Simulation summary

Compound  Symmetry  Case  Method  Remark  Result
nickel (Ni)  Fm-3m  substitutional Sb  RPBE  this method missed its lab check  formation energy change ΔE_form for a -1.5% hydrostatic change in cell volume 152 meV; formation energy change ΔE_form for a +1.5% hydrostatic change in cell volume -145 meV; change in defect formation energy at -2% biaxial strain in the (111) plane 296 meV; change in defect formation energy at +2% biaxial strain in the (111) plane -269 meV; ΔEf at -1% strain under uniaxial stress along [100] 29 meV; ΔEf at +1% strain under uniaxial stress along [100] -28 meV
ZB indium(III) phosphide  -  Pt at the In position, most stable geometry for each charge state  HSE06  the spin is unsure  ΔE^f (q = -1, EF = Ev, hydrostatic, ΔV/V0 = -1.5%) -94 meV; ΔE^f (q = -1, EF = Ev, hydrostatic, ΔV/V0 = +1.5%) 89 meV; change in defect formation energy at -2% biaxial strain in the (001) plane, most favorable orientation, charge state -1, Fermi level at the VBM -279 meV; change in defect formation energy at +2% biaxial strain in the (001) plane, most favorable orientation, charge state -1, Fermi level at the VBM -93 meV; change in defect formation energy at -1% strain under uniaxial stress along [110] for charge state -1, most favorable orientation, Fermi level at the VBM -94 meV; change in defect formation energy at +1% strain under uniaxial stress along [110] for charge state -1, most favorable orientation, Fermi level at the VBM -56 meV
α-aluminium oxide  -  N at the O position neighboring Ge at the Al position, most stable geometry for each charge state  HSE06  the supercell may bias an open shell's anisotropy; not checked against measurements  ΔE^f (q = +1, EF = Ev, hydrostatic, ΔV/V0 = -1.5%) 94 meV; ΔE^f (q = +1, EF = Ev, hydrostatic, ΔV/V0 = +1.5%) -91 meV; formation energy at -2% (001) biaxial strain relative to the unstrained crystal, charge state +1, Fermi level at the valence band maximum 277 meV; formation energy at +2% (001) biaxial strain relative to the unstrained crystal, charge state +1, Fermi level at the valence band maximum -62 meV; change in defect formation energy at -1% strain under uniaxial stress along [100] for charge state +1, most favorable orientation, Fermi level at the VBM 38 meV; change in defect formation energy at +1% strain under uniaxial stress along [100] for charge state +1, most favorable orientation, Fermi level at the VBM -30 meV
HfZrO4  Pc  Mg on Hf's site next to Ta on Hf's site, an ordered alloy, in its lowest form at each charge  HSE06  the supercell may bias an open shell's anisotropy; not checked against measurements  hydrostatic strain-induced shift in formation energy for charge state q = 0 at ΔV/V = -1.5% -52 meV; hydrostatic strain-induced shift in formation energy for charge state q = 0 at ΔV/V = +1.5% 34 meV; formation energy at -2% (001) biaxial strain relative to the unstrained crystal, q = 0 -215 meV; formation energy at +2% (001) biaxial strain relative to the unstrained crystal, q = 0 64 meV; strain-induced shift in formation energy for charge state q = 0, uniaxial stress along [100], ε = -1% -21 meV; strain-induced shift in formation energy for charge state q = 0, uniaxial stress along [100], ε = +1% 4 meV
B2 ruthenium monoaluminide  Pm-3m  S at the Ru position  PBEsol  not checked against measurements  formation energy change ΔE_form for a -1.5% hydrostatic change in cell volume 94 meV; formation energy change ΔE_form for a +1.5% hydrostatic change in cell volume -99 meV; change in defect formation energy at -2% biaxial strain in the (001) plane 96 meV; change in defect formation energy at +2% biaxial strain in the (001) plane -175 meV; ΔEf at -1% strain under uniaxial stress along [100] 18 meV; ΔEf at +1% strain under uniaxial stress along [100] -27 meV
monoclinic HfO2  P21/c  Nb on Hf's site next to interstitial O, in its lowest form at each charge  HSE06  not checked against measurements  ΔE^f (q = -1, EF = Ev, hydrostatic, ΔV/V0 = -1.5%) -30 meV; ΔE^f (q = -1, EF = Ev, hydrostatic, ΔV/V0 = +1.5%) 54 meV; formation energy at -2% (001) biaxial strain relative to the unstrained crystal, charge state -1, Fermi level at the valence band maximum -139 meV; formation energy at +2% (001) biaxial strain relative to the unstrained crystal, charge state -1, Fermi level at the valence band maximum 175 meV; change in defect formation energy at -1% strain under uniaxial stress along [100], charge state -1, Fermi level at the VBM -53 meV; change in defect formation energy at +1% strain under uniaxial stress along [100], charge state -1, Fermi level at the VBM 63 meV
wurtzite gallium(III) nitride  -  Be at the Ga position neighboring As at the N position, most stable geometry for each charge state  HSE06  not checked against measurements  hydrostatic strain-induced shift in formation energy for charge state q = 0 at ΔV/V = -1.5% 160 meV; hydrostatic strain-induced shift in formation energy for charge state q = 0 at ΔV/V = +1.5% -159 meV; formation energy at -2% (001) biaxial strain relative to the unstrained crystal, q = 0 258 meV; formation energy at +2% (001) biaxial strain relative to the unstrained crystal, q = 0 -301 meV; formation energy at -1% strain under [100] uniaxial stress relative to the unstrained crystal, charge state 0, energetically most favourable orientation 35 meV; formation energy at +1% strain under [100] uniaxial stress relative to the unstrained crystal, charge state 0, energetically most favourable orientation -58 meV
zinc-blende ZnS  F-43m  Cr on Zn's site, in its lowest form at each charge  HSE06  not checked against measurements  ΔE^f (q = -1, EF = Ev, hydrostatic, ΔV/V0 = -1.5%) 25 meV; ΔE^f (q = -1, EF = Ev, hydrostatic, ΔV/V0 = +1.5%) -27 meV; change in defect formation energy at -2% biaxial strain in the (001) plane, most favorable orientation, charge state -1, Fermi level at the VBM -39 meV; change in defect formation energy at +2% biaxial strain in the (001) plane, most favorable orientation, charge state -1, Fermi level at the VBM -130 meV; change in defect formation energy at -1% strain under uniaxial stress along [110] for charge state -1, most favorable orientation, Fermi level at the VBM -36 meV; change in defect formation energy at +1% strain under uniaxial stress along [110] for charge state -1, most favorable orientation, Fermi level at the VBM -34 meV
4H-SiC  P63mc  vanadium (V, which isn't a vacancy) on Si's site next to a vacancy of C, in its lowest form at each charge  HSE06  the spin is unsure; not checked against measurements  hydrostatic strain-induced shift in formation energy for charge state q = 0 at ΔV/V = -1.5% -24 meV; hydrostatic strain-induced shift in formation energy for charge state q = 0 at ΔV/V = +1.5% 12 meV; formation energy at -2% (001) biaxial strain relative to the unstrained crystal, q = 0 83 meV; formation energy at +2% (001) biaxial strain relative to the unstrained crystal, q = 0 -223 meV; formation energy at -1% strain under [100] uniaxial stress relative to the unstrained crystal, charge state 0, energetically most favourable orientation -52 meV; formation energy at +1% strain under [100] uniaxial stress relative to the unstrained crystal, charge state 0, energetically most favourable orientation -89 meV
2H-aluminium nitride  -  Sc at the Al position neighboring B at the Al position, most stable geometry for each charge state  HSE06  not checked against measurements  ΔE^f (q = -1, EF = Ev, hydrostatic, ΔV/V0 = -1.5%) -32 meV; ΔE^f (q = -1, EF = Ev, hydrostatic, ΔV/V0 = +1.5%) 26 meV; formation energy at -2% (001) biaxial strain relative to the unstrained crystal, charge state -1, Fermi level at the valence band maximum 241 meV; formation energy at +2% (001) biaxial strain relative to the unstrained crystal, charge state -1, Fermi level at the valence band maximum -323 meV; change in defect formation energy at -1% strain under uniaxial stress along [100] for charge state -1, most favorable orientation, Fermi level at the VBM 31 meV; change in defect formation energy at +1% strain under uniaxial stress along [100] for charge state -1, most favorable orientation, Fermi level at the VBM -82 meV
body-centered cubic niobium metal  -  substitutional Ta  PBEsol  this method makes the host too soft in shear; a doubtful electronic state; this method missed its lab check  formation energy change ΔE_form for a -1.5% hydrostatic change in cell volume 3 meV; formation energy change ΔE_form for a +1.5% hydrostatic change in cell volume -2 meV; change in defect formation energy at -2% biaxial strain in the (110) plane 13 meV; change in defect formation energy at +2% biaxial strain in the (110) plane 8 meV; ΔEf at -1% strain under uniaxial stress along [100] 1 meV; ΔEf at +1% strain under uniaxial stress along [100] 0 meV
zinc-blende GaSb  F-43m  vanadium (V, which isn't a vacancy) on Ga's site, in its lowest form at each charge  HSE06  not checked against measurements  hydrostatic strain-induced shift in formation energy for charge state q = 0 at ΔV/V = -1.5% 17 meV; hydrostatic strain-induced shift in formation energy for charge state q = 0 at ΔV/V = +1.5% -16 meV; formation energy shift for q = 0 under -2% in-plane biaxial strain on (001), energetically preferred orientation 11 meV; formation energy shift for q = 0 under +2% in-plane biaxial strain on (001), energetically preferred orientation -34 meV; formation energy at -1% strain under [110] uniaxial stress relative to the unstrained crystal, charge state 0, energetically most favourable orientation 4 meV; formation energy at +1% strain under [110] uniaxial stress relative to the unstrained crystal, charge state 0, energetically most favourable orientation -8 meV
diamond cubic elemental silicon  -  Li in an interstitial position neighboring substitutional Au, most stable geometry for each charge state  HSE06  -  ΔE^f (q = -1, EF = Ev, hydrostatic, ΔV/V0 = -1.5%) 79 meV; ΔE^f (q = -1, EF = Ev, hydrostatic, ΔV/V0 = +1.5%) -79 meV; change in defect formation energy at -2% biaxial strain in the (001) plane, most favorable orientation, charge state -1, Fermi level at the VBM -36 meV; change in defect formation energy at +2% biaxial strain in the (001) plane, most favorable orientation, charge state -1, Fermi level at the VBM -411 meV; change in defect formation energy at -1% strain under uniaxial stress along [110] for charge state -1, most favorable orientation, Fermi level at the VBM -105 meV; change in defect formation energy at +1% strain under uniaxial stress along [110] for charge state -1, most favorable orientation, Fermi level at the VBM -103 meV
zinc-blende GaP  F-43m  Mg on Ga's site next to O on P's site, in its lowest form at each charge  HSE06  not checked against measurements  hydrostatic strain-induced shift in formation energy for charge state q = 0 at ΔV/V = -1.5% -115 meV; hydrostatic strain-induced shift in formation energy for charge state q = 0 at ΔV/V = +1.5% 107 meV; formation energy shift for q = 0 under -2% in-plane biaxial strain on (001), energetically preferred orientation -199 meV; formation energy shift for q = 0 under +2% in-plane biaxial strain on (001), energetically preferred orientation 141 meV; formation energy at -1% strain under [110] uniaxial stress relative to the unstrained crystal, charge state 0, energetically most favourable orientation -52 meV; formation energy at +1% strain under [110] uniaxial stress relative to the unstrained crystal, charge state 0, energetically most favourable orientation 32 meV
cobalt metal (Co)  Fm-3m  substitutional Re  RPBE  this method missed its lab check  formation energy change ΔE_form for a -1.5% hydrostatic change in cell volume 75 meV; formation energy change ΔE_form for a +1.5% hydrostatic change in cell volume -67 meV; change in defect formation energy at -2% biaxial strain in the (111) plane 165 meV; change in defect formation energy at +2% biaxial strain in the (111) plane -107 meV; ΔEf at -1% strain under uniaxial stress along [100] 14 meV; ΔEf at +1% strain under uniaxial stress along [100] -12 meV
sinoite (disilicon dinitride oxide)  -  H in an interstitial position neighboring P at the Si position, most stable geometry for each charge state  HSE06  not checked against measurements  hydrostatic strain-induced shift in formation energy for charge state q = 0 at ΔV/V = -1.5% -31 meV; hydrostatic strain-induced shift in formation energy for charge state q = 0 at ΔV/V = +1.5% 33 meV; formation energy at -2% (001) biaxial strain relative to the unstrained crystal, q = 0 -17 meV; formation energy at +2% (001) biaxial strain relative to the unstrained crystal, q = 0 39 meV; strain-induced shift in formation energy for charge state q = 0, uniaxial stress along [100], ε = -1% 30 meV; strain-induced shift in formation energy for charge state q = 0, uniaxial stress along [100], ε = +1% -31 meV
bixbyite yttrium(III) oxide  -  O interstitial neighboring Al at the Y position, most stable geometry for each charge state  HSE06  not checked against measurements  ΔE^f (q = -2, EF = Ev, hydrostatic, ΔV/V0 = -1.5%) 93 meV; ΔE^f (q = -2, EF = Ev, hydrostatic, ΔV/V0 = +1.5%) -98 meV; change in defect formation energy at -2% biaxial strain in the (001) plane, most favorable orientation, charge state -2, Fermi level at the VBM 28 meV; change in defect formation energy at +2% biaxial strain in the (001) plane, most favorable orientation, charge state -2, Fermi level at the VBM -282 meV; change in defect formation energy at -1% strain under uniaxial stress along [110] for charge state -2, most favorable orientation, Fermi level at the VBM -56 meV; change in defect formation energy at +1% strain under uniaxial stress along [110] for charge state -2, most favorable orientation, Fermi level at the VBM -114 meV
zinc-blende gallium(III) arsenide  -  H in an interstitial position neighboring Be at the Ga position, most stable geometry for each charge state  HSE06  -  hydrostatic strain-induced shift in formation energy for charge state q = 0 at ΔV/V = -1.5% -10 meV; hydrostatic strain-induced shift in formation energy for charge state q = 0 at ΔV/V = +1.5% 8 meV; formation energy shift for q = 0 under -2% in-plane biaxial strain on (001), energetically preferred orientation -28 meV; formation energy shift for q = 0 under +2% in-plane biaxial strain on (001), energetically preferred orientation 3 meV; formation energy at -1% strain under [110] uniaxial stress relative to the unstrained crystal, charge state 0, energetically most favourable orientation -17 meV; formation energy at +1% strain under [110] uniaxial stress relative to the unstrained crystal, charge state 0, energetically most favourable orientation -13 meV
wurtzite zinc(II) oxide  -  S at the O position neighboring Cu at the Zn position, most stable geometry for each charge state  HSE06  not checked against measurements  hydrostatic strain-induced shift in formation energy for charge state q = 0 at ΔV/V = -1.5% 158 meV; hydrostatic strain-induced shift in formation energy for charge state q = 0 at ΔV/V = +1.5% -154 meV; formation energy at -2% (001) biaxial strain relative to the unstrained crystal, q = 0 241 meV; formation energy at +2% (001) biaxial strain relative to the unstrained crystal, q = 0 -263 meV; formation energy at -1% strain under [100] uniaxial stress relative to the unstrained crystal, charge state 0, energetically most favourable orientation 24 meV; formation energy at +1% strain under [100] uniaxial stress relative to the unstrained crystal, charge state 0, energetically most favourable orientation -58 meV
bixbyite indium sesquioxide  -  In-site vacancy neighboring Mg at the In position, most stable geometry for each charge state  HSE06  the pair may not be bound; the supercell may bias an open shell's anisotropy; not checked against measurements  ΔE^f (q = -3, EF = Ev, hydrostatic, ΔV/V0 = -1.5%) 78 meV; ΔE^f (q = -3, EF = Ev, hydrostatic, ΔV/V0 = +1.5%) -102 meV; change in defect formation energy at -2% biaxial strain in the (001) plane, most favorable orientation, charge state -3, Fermi level at the VBM -108 meV; change in defect formation energy at -1% strain under uniaxial stress along [110] for charge state -3, most favorable orientation, Fermi level at the VBM -30 meV; change in defect formation energy at +1% strain under uniaxial stress along [110] for charge state -3, most favorable orientation, Fermi level at the VBM -63 meV
monoclinic ZrO2  P21/c  Sc on Zr's site next to Ta on Zr's site, in its lowest form at each charge  HSE06  the supercell may bias an open shell's anisotropy; not checked against measurements  ΔE^f (q = -1, EF = Ev, hydrostatic, ΔV/V0 = -1.5%) -38 meV; ΔE^f (q = -1, EF = Ev, hydrostatic, ΔV/V0 = +1.5%) 58 meV; formation energy at -2% (001) biaxial strain relative to the unstrained crystal, charge state -1, Fermi level at the valence band maximum -13 meV; formation energy at +2% (001) biaxial strain relative to the unstrained crystal, charge state -1, Fermi level at the valence band maximum 29 meV; change in defect formation energy at -1% strain under uniaxial stress along [100], charge state -1, Fermi level at the VBM 26 meV; change in defect formation energy at +1% strain under uniaxial stress along [100], charge state -1, Fermi level at the VBM -26 meV
rhombohedral perovskite lanthanum aluminum oxide  -  Cr at the Al position, most stable geometry for each charge state  HSE06  rough, as the host's stress is far from linear; the supercell may bias an open shell's anisotropy; not checked against measurements  hydrostatic strain-induced shift in formation energy for charge state q = 0 at ΔV/V = -1.5% 84 meV; hydrostatic strain-induced shift in formation energy for charge state q = 0 at ΔV/V = +1.5% -80 meV; formation energy at +2% (001) biaxial strain relative to the unstrained crystal, q = 0 -191 meV; formation energy at -1% strain under [100] uniaxial stress relative to the unstrained crystal, charge state 0, energetically most favourable orientation 16 meV; formation energy at +1% strain under [100] uniaxial stress relative to the unstrained crystal, charge state 0, energetically most favourable orientation -24 meV
dicopper oxide (Cu2O)  Pn-3m  Na at the Cu position neighboring Cl at the O position, most stable geometry for each charge state  HSE06  not checked against measurements  ΔE^f (q = +1, EF = Ev, hydrostatic, ΔV/V0 = -1.5%) 295 meV; ΔE^f (q = +1, EF = Ev, hydrostatic, ΔV/V0 = +1.5%) -290 meV; change in defect formation energy at -2% biaxial strain in the (001) plane, most favorable orientation, charge state +1, Fermi level at the VBM 158 meV; change in defect formation energy at +2% biaxial strain in the (001) plane, most favorable orientation, charge state +1, Fermi level at the VBM -31 meV; change in defect formation energy at -1% strain under uniaxial stress along [110] for charge state +1, most favorable orientation, Fermi level at the VBM 31 meV; change in defect formation energy at +1% strain under uniaxial stress along [110] for charge state +1, most favorable orientation, Fermi level at the VBM -14 meV
boron nitride (BN)  F-43m  B-site vacancy neighboring S at the N position, most stable geometry for each charge state  HSE06  not checked against measurements  ΔE^f (q = -2, EF = Ev, hydrostatic, ΔV/V0 = -1.5%) 337 meV; ΔE^f (q = -2, EF = Ev, hydrostatic, ΔV/V0 = +1.5%) -340 meV; change in defect formation energy at -2% biaxial strain in the (001) plane, most favorable orientation, charge state -2, Fermi level at the VBM 459 meV; change in defect formation energy at +2% biaxial strain in the (001) plane, most favorable orientation, charge state -2, Fermi level at the VBM -1100 meV; change in defect formation energy at -1% strain under uniaxial stress along [110] for charge state -2, most favorable orientation, Fermi level at the VBM 13 meV; change in defect formation energy at +1% strain under uniaxial stress along [110] for charge state -2, most favorable orientation, Fermi level at the VBM -332 meV